K2BaAs2 in I4/mmm by HSE06 → calculated density 3.70 g/cm³